Simulation summary

Calculations on CdAl$_{2}$SiN$_{4}$ in Pnma, orthorhombic with r²SCAN+rVV10 yield a κ$_{ph}$,a (300 K, r2SCAN BTE) of 29.68 W/m-K, a b-axis lattice thermal conductivity at 300 K from the Boltzmann transport equation with r2SCAN of 41.68 W/m-K, a lattice contribution to the c-axis thermal conductivity at 300 K from Boltzmann transport theory at the r2SCAN level of 37.38 W/m-K, a phonon mean free path at which the normalized cumulative κ$_{L}$ reaches 0.5 (BTE with r2SCAN, T = 300 K) of 732.1 nm, a mean κ$_{lat}$ at 300 K with no phonon–isotope scattering (r2SCAN phonon BTE) of 37.26 W/m-K and a relative weight of four-phonon processes in the scattering of heat-conducting phonons at 300 K (r2SCAN Boltzmann transport) of 2.8 %.
With r²SCAN+rVV10, we obtain for AuAlSnTe$_{4}$ in P2/m, monoclinic (remark: without scattering by electrons; metallic, and in good metals electrons carry most of the heat; the lattice part leaves out scattering by electrons, so may be too high) a κ$_{ph}$,a (300 K, r2SCAN BTE) of 0.66 W/m-K, a b-axis lattice thermal conductivity at 300 K from the Boltzmann transport equation with r2SCAN of 1.87 W/m-K, a lattice contribution to the c-axis thermal conductivity at 300 K from Boltzmann transport theory at the r2SCAN level of 0.62 W/m-K, a mean κ$_{lat}$ at 300 K with no phonon–isotope scattering (r2SCAN phonon BTE) of 1.08 W/m-K and a lattice thermal conductivity along the most conductive direction at 300 K (BTE, r2SCAN) of 1.87 W/m-K.
Calculations on Rb$_{7}$NbBi$_{2}$Sb$_{2}$ in Imma, orthorhombic with r²SCAN+rVV10 yield a κ$_{ph}$,a (300 K, r2SCAN BTE) of 0.32 W/m-K, a b-axis lattice thermal conductivity at 300 K from the Boltzmann transport equation with r2SCAN of 0.53 W/m-K, a lattice contribution to the c-axis thermal conductivity at 300 K from Boltzmann transport theory at the r2SCAN level of 0.38 W/m-K, a phonon mean free path at which the normalized cumulative κ$_{L}$ reaches 0.5 (BTE with r2SCAN, T = 300 K) of 22.5 nm, a mean κ$_{lat}$ at 300 K with no phonon–isotope scattering (r2SCAN phonon BTE) of 0.41 W/m-K and a relative weight of four-phonon processes in the scattering of heat-conducting phonons at 300 K (r2SCAN Boltzmann transport) of 8.4 %.
With DFT (r2SCAN), we obtain for NaDyF$_{4}$ in P1, triclinic a κ$_{ph}$,a (300 K, r2SCAN BTE) of 2.07 W/m-K, a b-axis lattice thermal conductivity at 300 K from the Boltzmann transport equation with r2SCAN of 2.12 W/m-K, a lattice contribution to the c-axis thermal conductivity at 300 K from Boltzmann transport theory at the r2SCAN level of 2.08 W/m-K, a phonon mean free path at which the normalized cumulative κ$_{L}$ reaches 0.5 (BTE with r2SCAN, T = 300 K) of 19.1 nm, a mean κ$_{lat}$ at 300 K with no phonon–isotope scattering (r2SCAN phonon BTE) of 2.15 W/m-K and a relative weight of four-phonon processes in the scattering of heat-conducting phonons at 300 K (r2SCAN Boltzmann transport) of 8.0 %.
Calculations on V2O5 in Pnma with r²SCAN+rVV10 yield a κ$_{ph}$,a (300 K, r2SCAN BTE) of 2.80 W/m-K, a b-axis lattice thermal conductivity at 300 K from the Boltzmann transport equation with r2SCAN of 7.43 W/m-K, a lattice contribution to the c-axis thermal conductivity at 300 K from Boltzmann transport theory at the r2SCAN level of 1.62 W/m-K, a phonon mean free path at which the normalized cumulative κ$_{L}$ reaches 0.5 (BTE with r2SCAN, T = 300 K) of 9.1 nm, a mean κ$_{lat}$ at 300 K with no phonon–isotope scattering (r2SCAN phonon BTE) of 3.96 W/m-K and a relative weight of four-phonon processes in the scattering of heat-conducting phonons at 300 K (r2SCAN Boltzmann transport) of 18.4 %. Experimentally, V2O5 (Pmmn) has a thermal conductivity of 4.4 W/(m K) (298 K).
Calculations on MgGa$_{2}$SiAs$_{4}$ in I$\bar{4}$2m, tetragonal with DFT (r2SCAN) yield a κ$_{ph}$,a (300 K, r2SCAN BTE) of 21.45 W/m-K, a b-axis lattice thermal conductivity at 300 K from the Boltzmann transport equation with r2SCAN of 21.45 W/m-K, a lattice contribution to the c-axis thermal conductivity at 300 K from Boltzmann transport theory at the r2SCAN level of 20.71 W/m-K, a phonon mean free path at which the normalized cumulative κ$_{L}$ reaches 0.5 (BTE with r2SCAN, T = 300 K) of 230.5 nm, a mean κ$_{lat}$ at 300 K with no phonon–isotope scattering (r2SCAN phonon BTE) of 21.46 W/m-K and a relative weight of four-phonon processes in the scattering of heat-conducting phonons at 300 K (r2SCAN Boltzmann transport) of 9.0 %.
With DFT (r2SCAN), we obtain for trirutile zinc tantalate a κ$_{ph}$,a (300 K, r2SCAN BTE) of 4.60 W/m-K, a b-axis lattice thermal conductivity at 300 K from the Boltzmann transport equation with r2SCAN of 4.60 W/m-K, a lattice contribution to the c-axis thermal conductivity at 300 K from Boltzmann transport theory at the r2SCAN level of 4.05 W/m-K, a phonon mean free path at which the normalized cumulative κ$_{L}$ reaches 0.5 (BTE with r2SCAN, T = 300 K) of 11.9 nm, a mean κ$_{lat}$ at 300 K with no phonon–isotope scattering (r2SCAN phonon BTE) of 4.44 W/m-K and a relative weight of four-phonon processes in the scattering of heat-conducting phonons at 300 K (r2SCAN Boltzmann transport) of 14.7 %.
Calculations on ZnIn2SnP4 in I-42m with DFT (r2SCAN) yield a κ$_{ph}$,a (300 K, r2SCAN BTE) of 38.14 W/m-K, a b-axis lattice thermal conductivity at 300 K from the Boltzmann transport equation with r2SCAN of 38.14 W/m-K, a lattice contribution to the c-axis thermal conductivity at 300 K from Boltzmann transport theory at the r2SCAN level of 38.65 W/m-K, a phonon mean free path at which the normalized cumulative κ$_{L}$ reaches 0.5 (BTE with r2SCAN, T = 300 K) of 436.6 nm, a mean κ$_{lat}$ at 300 K with no phonon–isotope scattering (r2SCAN phonon BTE) of 40.74 W/m-K and a relative weight of four-phonon processes in the scattering of heat-conducting phonons at 300 K (r2SCAN Boltzmann transport) of 19.6 %.